According to r²SCAN-D4//ωB97X-D3(BJ), the gas-phase dissociation TeMe(CF3) → TeMe + CF3 (remark: not checked against measurements) has a 0 K bond dissociation energy of 2.09 eV.
At the r²SCAN-D4//ωB97X-D3(BJ) level, the formation of the SeCl⁺/SH⁻ ion pair in electron collisions with free SeCl(SH) molecules (remark: not checked against measurements) shows a 0 K thermochemical threshold energy of 9.44 eV.
At the DFT-HSE06 level, Fe on Zr's site in monoclinic ZrO2 (P21/c) (charge -1, spin 5/2, about C1 symmetry) shows a total iron spin population of 4.31 electrons, a total oxygen spin population of 0.66 electrons and a total zirconium spin population of 0.03 electrons.
At the r²SCAN + T-matrix and Boltzmann transport level, a substitutional N impurity at the O site (N_O) in alpha-Ga2O3 (#167) (charge state -1, free-carrier scattering neglected, directionally averaged) (remark: this method missed its lab check on dopants that give free carriers; the defect's scattering is probably a little low) shows a κ_lat(300 K) at a defect concentration of 1×10¹⁷ cm⁻³ of 16.3 W/mK, a phonon heat conductivity for 1 × 10¹⁸ defects per cubic centimetre at 300 K of 16.3 W/mK, a κ_lat(300 K) at a defect concentration of 1×10¹⁹ cm⁻³ of 16.3 W/mK, a phononic thermal conductivity at 300 K with 1 × 10²⁰ defects per cubic centimeter of 16.0 W/mK and a lattice thermal conductivity at 300 K for a defect concentration of 1 × 10²¹ cm⁻³ of 13.7 W/mK.
According to r²SCAN+rVV10, the band of the bend of CH bonded to two C (mixed with the C-C stretch of CH bonded to two C; the highest in wavenumber of 8 such; 2 modes per cell) at the reacting site after the step aniline → NHPh* + H* (aniline dissociates at a bond to H) on bare Cu(111) (0.9 nm² cell) (remark: the product may have lower forms) has a relative weight of the specified vibration in the band of 51 %.
At the ωB97M-V//ωB97X-D3(BJ) level, gaseous VOF2 (name: difluorooxovanadium) shows a V 3d weight in the hole orbital created by vertical ionization of 74 %, a V 4s weight in the hole orbital created by vertical ionization of 11 %, a F 2p weight in the hole orbital created by vertical ionization of 7 %, an O 2p weight in the hole orbital created by vertical ionization of 4 % and an RMS radius of the vertically ionized orbital of 1.1 Å.
At the r²SCAN-D4//ωB97X-D3(BJ) level, the gas-phase dissociation nBuNH2 → CH3CH2CH2CHNH2 + H (parent molecule: butylamine) (remark: not checked against measurements) shows a 0 K bond dissociation energy of 3.66 eV.
According to DFT-PBEsol, C15 CuBe2 (remark: not checked against measurements) has an electron-phonon coupling constant λ of 0.173, a transport electron-phonon coupling constant λtr of 0.188 and a logarithmic average phonon frequency ω_log of 37.8 meV.
According to DFT-r2SCAN, Pd in an interstitial position (Pd_i) in alpha-Ge has a Pd–Ge nearest-neighbour bond length for charge 0 of 2.46 Å.
At the B2GP-PLYP-D3(BJ)//ωB97X-D3(BJ) level, dissociative electron attachment to gas-phase TaCl2Br2 yielding Cl⁻ and TaClBr2 (remark: not checked against measurements; a ground state's spin is unsure) shows a 0 K thermochemical threshold energy of 1.04 eV.
According to PBEsol + Boltzmann transport with electron-phonon scattering, NaTl-type LiCd (remark: the same calculation in r2SCAN missed its lab check on Hall coefficients for a constant mean free path) has an ordinary RH (295 K, B → 0) of 1.50 ×10⁻¹⁰ m³/C and a Hall mobility limited by electron-phonon scattering at T = 295 K of 19 cm² V⁻¹ s⁻¹.
At the r²SCAN+rVV10//rev-vdW-DF2 level, H2O* + I* → HI* + OH* on Si-terminated NiSi2(111) (remark: not checked against measurements) shows a reaction energy with each species adsorbed separately of 0.29 eV.
According to DFT-PBEsol, the Σ43 (335)[1-10] symmetric tilt grain boundary in CsCl-type RuAl (remark: not checked against measurements; may depend on the cell's size) has a work of separation into two free surfaces of 4.56 J/m².
According to PBE0-D3(BJ)//ωB97X-D3(BJ), the gas-phase formation of NbH(CH3)2Cl2 and CH3SiH2SiH3 from Nb(CH3)3Cl2 and Si2H6 via ligand exchange (remark: not checked against measurements) has a heat of reaction ΔH at 298 K of -8.8 kJ mol⁻¹.
According to RPBE//r²SCAN+rVV10, the reaction O(surface) + F2(g) → 2 F(surface) + 1/2 O2(g) on initially bare α-quartz SiO2(0001), closed by siloxane bridges, after replacing 7.0 O per nm² by 2 F each (1.44 nm² cell) (remark: not checked against measurements; a rebuilt layer, which a real surface needn't reach) has a mean reaction energy between zero coverage and this coverage of -4.26 eV.
At the DFT-HSE06 level, a substitutional Pt impurity at the Al site (Pt_Al) in GaAl7N8 (#8) (ordered alloy, Wyckoff position 2a, coordinated by 4 N at an average distance of 1.90 Å) shows a PL FWHM (300 K, hole capture, initial charge -1) of 0.55 eV.
According to DFT-r2SCAN, Th at the coincidence interface of Ir(111) with N-terminated wurtzite AlN(000-1) (most stable interstitial site, one solute atom per 0.77 nm², matched at 4:3 surface cells, rotated by 30°, AlN strained by 1% and 1%) (remark: not checked against measurements; an idealized interface, with no sites tried inside the AlN) has a segregation energy relative to a substitutional site in bulk Ir (negative = favorable segregation) of -3.53 eV.
At the harmonic transition-state theory on RPBE//rev-vdW-DF2 level, HCOOH* → COOH* + H* on EtCp-precovered Ru(0001) (1.9 EtCp/nm²) (in-plane cell area 1.59 nm²) shows a log10 of the rate constant of the forward reaction in s⁻¹ at 200 °C of 4.7, a log10 of the rate constant of the forward reaction in s⁻¹ at 300 °C of 6.1, a log10 of the rate constant of the forward reaction in s⁻¹ at 400 °C of 7.1 and a log10 of the backward rate constant in site⁻¹ s⁻¹ at 300 °C and unit coverages of 1.2.
According to transition-state theory on optB88-vdW//r²SCAN+rVV10, the reaction Mo(PhEt)2 → C16H19Mo* + H* (by C-H scission; Mo(PhEt)2 = bis(ethylbenzene)molybdenum) on bare (110) face of molybdenum (1.12 nm² supercell, gas pressure 10 Pa) (remark: r2SCAN+rVV10 missed its lab check on sticking probabilities; a lower path may exist; crowded by its periodic images; the adsorbed molecule has a nearly broken bond) has an activation energy for reaction out of the adsorbed state from the Arrhenius equation at 250 °C of 0.35 eV and a log10 of the rate constant from the adsorbed state in s⁻¹ at 250 °C of 10.6.
According to DFT-HSE06, N on O's site in bixbyite In2O3 (Ia-3) (charge +3, 2 unpaired electrons, N relaxed off the site) (remark: rough, as an atom is too loosely held to be harmonic) has a N self-force constant along the softest principal axis of 2.4 eV/Å², a middle eigenvalue of the on-site force-constant matrix of N of 5.5 eV/Å² and a N self-force constant along the stiffest principal axis of 60.6 eV/Å².
According to harmonic transition-state theory on optB88-vdW//rev-vdW-DF2, the reaction Si2Cl6* → 2 SiCl3* on Si-terminated PtSi(011) (axes b < a < c) (remark: the same calculation in rev-vdW-DF2 missed its lab check on barriers; DFT didn't follow the whole path) has a log10 of the rate constant of the forward reaction in s⁻¹ at 200 °C of 7.0, a log10 of the rate constant of the forward reaction in s⁻¹ at 300 °C of 8.0, a log10 of the rate constant of the forward reaction in s⁻¹ at 400 °C of 8.6, a log10 of the backward rate constant in site⁻¹ s⁻¹ at 300 °C and unit coverages of -6.5 and a log₁₀ of the surface reaction probability per collision from the gas phase at 300 °C of -3.5.
According to r²SCAN on r²SCAN+rVV10 geometries, an O atom (in CO2; bonded to C, and to In of the surface) of reacted CO2 (turned into CHO3 (with OH from the slab, on In and Zn)) on non-crystalline InGaZnO4 carrying 6.9 OH per nm² of surface (0.86 nm⁻² coverage) (remark: one small patch, and a learned potential made the glass; the surface is metastable, as it has a lower form; other products may be lower) has a ground-state partial charge on O from Bader analysis of -1.26 e, a Q_Bader of O (final state, incl. core-hole charge) of -0.71 e and a Bader electrons gained by the adsorbate upon core-hole creation (overestimates the charge transfer) of 0.36.
At the harmonic transition-state theory on rev-vdW-DF2 level, the reaction TiCpCl3* + SiI3* → TiCpCl2* + SiClI3* on Si-terminated TiSi(210) (axes b < c < a) (remark: this method missed its lab check on barriers; an adsorbate has partly split; a lower path, on which other bonds change too, may exist; a much lower path may exist; further bonds break past the saddle) shows a log10 k_fwd (s⁻¹ per site, unit coverages) at 200 °C of 0.2, a log10 k_fwd (s⁻¹ per site, unit coverages) at 300 °C of 2.3, a log10 k_fwd (s⁻¹ per site, unit coverages) at 400 °C of 3.7 and a log10 of the backward rate constant in site⁻¹ s⁻¹ at 300 °C and unit coverages of 3.2.
According to r²SCAN+rVV10, the etch step (*Si)2(*SiH)SiF + HF(g) + NH3(g) → (*Si)2SiF2 + *SiH2 + NH3(g) (HF breaking the Si-Si dimer bond, with NH3 as the proton's relay) on Si(100)-(2×1) slab fully H-capped at the dimers, one H per dimer atom (surface area of 1.18 nm² per cell) (remark: the saddle covers only a later part of the step) has a ZPVE correction to the activation barrier from the adsorbed state of 0.03 eV and a difference in zero-point vibrational energy between the transition state and the separated reactants of 0.19 eV.
According to optB88-vdW//rev-vdW-DF2, the reaction Mo(NH3)Cl2* → MoCl2* + NH3* on Mo/N-terminated β-Mo2N(001) (remark: this method puts whole depositions too far uphill; the program warned about an electronic state) has a reaction energy with each species adsorbed separately of -0.02 eV.
At the DFT-HSE06 level, oxygen interstitial (O_i) in a-In-Ga-Zn-O with In:Ga:Zn = 3:1:2 (at a site where it rests at charge 0 as a peroxide ion, with O bonded to Ga at 1.95 Å, Zn at 2.38 Å, and O bonded to Zn at 1.98 Å, In at 2.40 Å, In at 2.50 Å) (remark: a learned potential made the glass; not checked against measurements, and a related check on crystals missed; a single hole may be bound too weakly; one site in one model; includes a lasting rearrangement of the glass) shows a (0/1-) defect level below the bottom of the conduction band of 0.21 eV, a (1-/2-) defect level below the bottom of the conduction band of 1.07 eV, a (0/1-) defect level above the top of the valence band of 2.10 eV and a (1-/2-) defect level above the top of the valence band of 1.24 eV.
At the ωB97M-V//r²SCAN+rVV10 level, the etch step *OH + *OH → *O + H2O(g) (H2O forming from OH and a neighbouring OH; once the site has reacted with 2 HF) on clean (101) surface of anatase TiO2 (surface area of 1.16 nm² per cell) (remark: not checked against measurements; a better way to the gas may need less) shows a product desorption energy of 0.78 eV.
At the PBE0-D3(BJ)//ωB97X-D3(BJ) level, gaseous Te(iPr)Cl (name: chloro(isopropyl)tellurium) (remark: not checked against measurements) shows a vertical ionization potential of 8.06 eV, an adiabatic IP of 7.99 eV, a vertical electron affinity of 0.43 eV, an electron affinity E(optimized neutral) − E(optimized anion) of 1.50 eV and an anion vertical detachment energy of 2.53 eV.
According to r²SCAN with HSE06 band edges, a substitutional K impurity at the Ge site (K_Ge) in GeSi3 (#115) (alloy with ordered site occupancies, growth conditions best suited to forming the defect, μ_K − μ_K(elemental) = -0.58 eV, μ_Ge − μ_Ge(elemental) = 0 eV) (remark: not converged with the cell's size; not checked against measurements) has a formation energy in the 0 charge state with the Fermi level at the valence band maximum of 5.18 eV, a formation energy in the -1 charge state with the Fermi level at the valence band maximum of 5.82 eV, a formation energy in the -2 charge state with the Fermi level at the valence band maximum of 6.89 eV, a formation energy in the -3 charge state with the Fermi level at the valence band maximum of 8.28 eV and an E_form (EF at midgap) of 5.18 eV.
At the RPBE//r²SCAN+rVV10 level, the etch step CH3F(g) → CH3 (on 1 O) + F (on 1 Al) (CH3F breaking its C-F bond) on clean α-Al2O3(0001) (surface area of 1.37 nm² per cell) (remark: not checked against measurements) shows an intrinsic activation energy (relative to the adsorbed reactant) of 1.21 eV, a transition-state energy relative to the separated reactants of 0.76 eV and a backward reaction barrier of 1.98 eV.
According to HSE06-D3//r²SCAN+rVV10, atomic O adsorbed on chlorinated monoclinic HfO2(-111), with 2.3 terminal Cl and 6.9 bridging Cl per nm² (adsorbate density 0.76 nm^-2) (remark: not checked against measurements; a bond of the surface opens) has an adsorption energy E_ads (negative = exothermic) of -4.17 eV and an adsorption energy per half O2 molecule consumed, free O2 as reference of -1.45 eV.
According to transition-state theory on RPBE with PBEsol's prefactor, the Mo monomer at an A step (square microfacet) on Rh(111) (remark: the same calculation in r2SCAN+rVV10 missed its lab check on barriers; the adatom is metastable, as it's lower once it enters or rearranges the surface) has a single-path hop rate of a step-attached adatom along the step foot at 25 °C of 0.14 s⁻¹, a single-path hop rate of a step-attached adatom along the step foot at 100 °C of 72 s⁻¹, a single-path hop rate of a step-attached adatom along the step foot at 250 °C of 87000 s⁻¹ and a single-path hop rate of a step-attached adatom along the step foot at 400 °C of 4.5e+06 s⁻¹.